Computed values

sodium lithium nickel hydride (Na₂LiNiH₆) (space group Fm-3m) was studied in LDA (VWN), where its N(E) within ~0.2 eV of EF equals 0.253 states/eV per atom.
Within PET-OMat-S (machine-learned potential), the Co-Rh-Pt compound Co₂Rh₃Pt₂ (space group C2/m) (remark: without LO-TO splitting) is found to have a highest phonon wavenumber at q = 0 (without LO–TO splitting) of 216 cm-1.
barium indium gallium oxide (BaInGaO₄) (space group Imma) was studied in SevenNet-l3i5 (machine-learned potential), where its enthalpy of formation equals -1.84 eV per atom.
the Mn-Pt compound MnPt₇ (space group Cmmm) (+1.5% biaxial strain in the (001) plane, other dimensions held) was studied in mBEEF, where its net magnetic moment μ equals 0.60 μ_B/atom.
rubidium silver ruthenium chloride (RbAgRuCl₆) (space group P312) (on the lattice of KAgRuCl6) was studied in HLE17, where its net magnetic moment μ equals 0.22 μ_B/atom.
YGaCO (space group R-3m) was studied in SCAN+rVV10, where its computed Eg equals 1.13 eV.
Within GGA-PBEsol, francium zirconium hydride (Fr₂ZrH₆) (space group P-3m1) is found to have an elastic-constant Debye temperature TD of 160.9 K.
CaAg₂GeSSe₃ (space group P1) was studied in HSE, where its computed Eg equals 0.72 eV.